DFT results

Compound	Symmetry	System	Functional	Remark	Result
ordered YGa$_{1.5}$Al$_{1.5}$	R$\bar{3}$m	neutral yttrium-on-gallium antisite, calculated in a cell of 32 atoms	DFT-LDA	-	electronic DOS in a window of about ±0.4 eV centered on the Fermi energy 0.383 states/eV per atom
V4Mn3Mo	Im-3m	-	rMS-RPBEl	doubtful	electronic DOS in a window of about ±0.4 eV centered on the Fermi energy 0.545 states/eV per atom; spin polarization around the Fermi energy -16.89 %; maximum local spin moment 2.240 μB